Simulation summary

At the PBEsol level, wurtzite AlN co-doped with Hf on 2.08% of cation sites and C on 2.08% of anion sites (stress-free, one quasi-random Al47HfCN47 cell) shows a piezoelectrically stiffened longitudinal sound velocity along the c axis of 10.37 km/s.
At the PBEsol level, Ca/Zr co-substituted wurtzite AlN with cation-site fractions of 16.7% Ca and 16.7% Zr (stress-free, one quasi-random Al32Ca8Zr8N48 cell) shows a piezoelectrically stiffened longitudinal sound velocity along the c axis of 7.92 km/s.
According to LDA, wurtzite AlN with Mg on 8.33% of the cation sites and Zr on 8.33% of the cation sites ((0001) film at +3% biaxial strain, one quasi-random Al40Mg4Zr4N48 cell) (remark: not checked against measurements) has a piezoelectrically stiffened longitudinal sound velocity along the c axis of 8.89 km/s.
At the r²SCAN+rVV10 level, Mg/Hf co-substituted wurtzite AlN with cation-site fractions of 16.7% Mg and 16.7% Hf ((0001) film at +1% biaxial strain, one quasi-random Al32Mg8Hf8N48 cell) (remark: not checked against measurements) shows a piezoelectrically stiffened longitudinal sound velocity along the c axis of 7.55 km/s.
At the LDA level, wurtzite Al0.67Sc0.33N with La on 8.33% of the cation sites ((0001) film at 0% biaxial strain, one quasi-random Al28Sc16La4N48 cell) (remark: not checked against measurements) shows a piezoelectrically stiffened longitudinal sound velocity along the c axis of 8.01 km/s.
According to LDA, gadolinium-doped wurtzite Al0.75Sc0.25N (4.17% of cation sites) (stress-free, one quasi-random Al34Sc12Gd2N48 cell) has a piezoelectrically stiffened longitudinal sound velocity along the c axis of 8.59 km/s.
At the LDA level, neodymium-doped wurtzite AlN (8.33% of cation sites) (stress-free, one quasi-random Al44Nd4N48 cell) shows a piezoelectrically stiffened longitudinal sound velocity along the c axis of 9.56 km/s.
At the HSE06 level, magnesium-doped wurtzite ZnO (8.33% of cation sites) (stress-free, one quasi-random Zn44Mg4O48 cell) (remark: not checked against measurements) shows a piezoelectrically stiffened longitudinal sound velocity along the c axis of 6.55 km/s.
According to r2SCAN, Mg/Si co-substituted wurtzite AlN with cation-site fractions of 8.33% Mg and 8.33% Si ((0001) film at 0% biaxial strain, one quasi-random Al40Mg4Si4N48 cell) (remark: not checked against measurements) has a piezoelectrically stiffened longitudinal sound velocity along the c axis of 10.93 km/s.
At the LDA level, wurtzite Al0.67Sc0.33N with Ca on 2.08% of the cation sites and Hf on 2.08% of the cation sites (stress-free, one quasi-random Al30Sc16HfCaN48 cell) shows a piezoelectrically stiffened longitudinal sound velocity along the c axis of 8.16 km/s.
According to r2SCAN, wurtzite Al0.67Sc0.33N with Ga on 16.7% of the cation sites ((0001) film at -3% biaxial strain, one quasi-random Al24Sc16Ga8N48 cell) (remark: not checked against measurements) has a piezoelectrically stiffened longitudinal sound velocity along the c axis of 8.96 km/s.
According to LDA, wurtzite AlN with Be on 8.33% of the cation sites and Zr on 8.33% of the cation sites (stress-free, one quasi-random Al40Be4Zr4N48 cell) has a piezoelectrically stiffened longitudinal sound velocity along the c axis of 9.67 km/s.
According to PBEsol, scandium-doped wurtzite GaN (16.7% of cation sites) ((0001) film at -3% biaxial strain, one quasi-random Ga40Sc8N48 cell) (remark: not checked against measurements) has a piezoelectrically stiffened longitudinal sound velocity along the c axis of 7.92 km/s.
According to r2SCAN, wurtzite AlN with In on 12.5% of the cation sites and La on 12.5% of the cation sites (stress-free, one quasi-random Al36In6La6N48 cell) has a piezoelectrically stiffened longitudinal sound velocity along the c axis of 8.26 km/s.
At the HSE06 level, boron-doped wurtzite GaN (12.5% of cation sites) (stress-free, one quasi-random Ga42B6N48 cell) (remark: not checked against measurements) shows a piezoelectrically stiffened longitudinal sound velocity along the c axis of 8.35 km/s.
According to r²SCAN+rVV10, wurtzite Al0.67Sc0.33N co-doped with Mg on 4.17% of cation sites and O on 4.17% of anion sites (stress-free, one quasi-random Al30Sc16Mg2N46O2 cell) has a piezoelectrically stiffened longitudinal sound velocity along the c axis of 8.65 km/s.